## Au4CeSi2 (Cmmm), (110) slab, terminated by half a layer of Ce, with Au beneath
r2SCAN results
scalar surface stress ½ Tr f (positive if tensile): 1.5 N/m

## (101) LaNiSb<sub>2</sub> surface (No. 129), Sb termination above NiSb
r2SCAN results
scalar surface stress ½ Tr f (positive if tensile): 1.3 N/m